formula & space group & case & functional & computed E$_g$ [eV] \\
\hline
Cd3Zn2Se3Te2 & Cm & -1.5% uniaxial strain along [100] & r²SCAN & 0.92 \\
BaCuAg$_2$In & I4mm, tetragonal & - & PBEsol & 0.00 \\